DFT results

BuNH2 adsorbed on bare RuO2(110), molecular adsorption, coverage 0.85 nm⁻² by r2SCAN+rVV10 (remark: the slab's magnetism is unchecked; the slab's magnetism is probably much exaggerated) -> shortest bond from adsorbate N to surface Ru 2.16 Å, shortest bond from adsorbate H to surface Ru 2.00 Å, smallest H-acceptor separation among adsorbate-donated N-H···O hydrogen bonds 2.13 Å, largest change in d(C–N) from the free to the adsorbed molecule 0.030 Å, largest change in d(C–H) from the free to the adsorbed molecule 0.019 Å, largest change in d(N–H) from the free to the adsorbed molecule 0.012 Å
amorphous In-Ga-Zn oxide (In:Ga:Zn = 2:1:1), Zn atom (bonded to 4 O at 1.88 to 2.06 Å) (the higher in coupling of 2 such), defect-free, quenched sample 3 by HSE06 on r2SCAN geometries (remark: such values missed their lab check; a learned potential made the glass; the sign means little, as η is near 1) -> ⁶⁷Zn quadrupolar coupling constant C_Q 21.4 MHz
p(2×1)-O/Mo(110) (0.5 ML, threefold hollow), C atom (bonded to 2 H, C and S) of intact adsorbed BuSH, coverage = 0.89/nm2 by RPBE ΔSCF on r2SCAN+rVV10 geometries (remark: its lab check passed, but had no case like this; at best metastable, as a reacted form is lower) -> binding energy of the C 1s photoemission line (zero at the Fermi level, calibrated using one measured line) 285.26 eV
HCO⁻ + F dissociation channel of isolated HCOF⁻ by ωB97M-V//ωB97X-D3(BJ) (remark: not checked against measurements; the ion is at best metastable) -> ΔE of dissociation at 0 K 4.19 eV
bimolecular oxidative-addition reaction between Ni(CO)3(g) and HCl(g) producing NiHCl(CO)3(g) by ωB97X-D3(BJ) -> r_Cl–H (broken bond, product geometry) 3.66 Å, Mayer bond order (MBO) of the cleaved Cl–H bond in the product 0.04, length of the newly formed Ni–Cl bond in the product 2.22 Å, Mayer's bond order for the new nickel-chlorine bond in the reaction product 0.84, length of the newly formed Ni–H bond in the product 1.44 Å, Mayer's bond order for the new nickel-hydrogen bond in the reaction product 0.81
wurtzite-type AlN with calcium substituted on 4.17% and tantalum on 2.08% of the cation sites, zero stress, single Al45Ca2TaN48 SQS, monodomain state by r2SCAN+rVV10 -> frozen-ion piezoelectric constant e33 -0.45 C/m2, ionic contribution to the piezoelectric coefficient e33 2.05 C/m2, clamped-ion component C33 of the elastic tensor 448 GPa
4H-silicon carbide, S_{i} migration, path: the lowest for long-range travel within one plane, charge 0 by DFT-r2SCAN (remark: a rival form or path lies close; not checked against measurements) -> migration barrier at a hydrostatic volumetric strain of -1.5% 1.352 eV, migration barrier at a hydrostatic volumetric strain of +1.5% 1.319 eV, Em at -2% biaxial (001) in-plane strain 1.346 eV, Em at +2% biaxial (001) in-plane strain 1.315 eV, Em under [100] uniaxial stress at -1% strain (most favourable orientation) 1.453 eV, Em under [100] uniaxial stress at +1% strain (most favourable orientation) 1.432 eV
amorphous InGaZnO4, Ga atom (bonded to 4 O; 2.66 Å from the defect) at interstitial H (charge +1; as a hydroxyl; nearest metals In at 2.4 Å, Zn at 2.5 Å, Zn at 2.6 Å, In at 2.6 Å and Ga at 2.7 Å) by LAK on r2SCAN geometries (remark: such values missed their lab check; a learned potential made the glass) -> C_Q(⁷¹Ga) -10.5 MHz
an In dangling bond (backed by two As and one O) near the interface of HfO2 on In-terminated InAs(001), 0.3 Å into the InAs from interface 1, the upper cation-terminated (001) face of InAs against HfO2, total charge 0, reaction: In• + HF → In-F + H by LC-ωPBE (remark: one path at one site in one model; the start was held apart, and is no minimum; the released atom ends up bonded, not free; the path dips below its start; not checked against measurements) -> activation energy of the forward reaction 0.34 eV, energy difference between final and initial states, E_f − Ei -0.65 eV
gas-phase reaction [ZnCl(NH2)]2 → 2 ZnCl(NH2) by a collision-limit estimate on r2SCAN-D4//PBE0-D3(BJ) (remark: not checked against measurements) -> log10 of an upper bound on the high-pressure rate constant in s⁻¹ at 200 °C 1.3, log10 of an upper bound on the high-pressure rate constant in s⁻¹ at 300 °C 4.4, log10 of an upper bound on the high-pressure rate constant in s⁻¹ at 400 °C 6.7
protonolysis reaction SiBr4(g) + HCl(g) → SiBr3Cl(g) + HBr(g) by ωB97M-V//ωB97X-D3(BJ) -> κ_Eck at 100 °C for the highest-lying TS 1.1, κ_Eck at 200 °C for the highest-lying TS 1.1, κ_Eck at 300 °C for the highest-lying TS 1, κ_Eck at 400 °C for the highest-lying TS 1
monoclinic hafnia, Zr_{Hf}, μ_tot(q = 0) = 0 μB, μ_tot(q = -1) = 1 μB by HISS (remark: such values missed their lab check) -> ΔE_rel at q = 0, initial geometry q = -1 0.97 eV, Huang–Rhys factor on the q = 0 potential energy surface, starting from the q = -1 structure 18, effective phonon energy at charge 0, 0/-1 configuration coordinate 48 meV, effective phonon energy at charge -1, 0/-1 configuration coordinate 43 meV
W on Se's site in free-standing monolayer WSSe (Janus 2H) by DFT-HSE06 (remark: such sites, shapes and spins missed their lab check) -> μ_spin, net, at charge +2 0.0 μ_B, μ_spin, net, at charge +1 1 μ_B, μ_spin, net, at charge 0 2 μ_B, μ_spin, net, at charge -1 3 μ_B
trimethylindium adsorbed on clean AlN(10-10), molecular adsorption, coverage 1.08 nm⁻² by r2SCAN+rVV10 (remark: partly dissociated, with a bond stretched by over 18%; at best metastable, as a reacted form is lower in r2SCAN+rVV10) -> net Bader charge of the adsorbate -0.32 e, vacuum energy level shift on adsorption -0.42 eV
bare TiN(100), reaction MoCl5 → MoCl4* + Cl* at a full inhibitor layer of pivalic acid (bound by tBuCOOH → C5H9O2* + ½ H2; 3.9 per nm²), 1.78 nm² cell by rev-vdW-DF2//r2SCAN+rVV10 (remark: not checked against measurements; an unconfirmed saddle; the adsorbed precursor is ionized, so this holds only at about one per cell; the reference layer relaxed to a lower form) -> activation energy Ea referenced to the adsorbed state 1.80 eV
SF4 adsorbed on α-quartz SiO2(0001) with 9.7 geminal silanols per nm², coverage 0.70 per nm², intact by r2SCAN+rVV10 -> net Bader charge of the adsorbate -0.02 e, vacuum energy level shift on adsorption 0.03 eV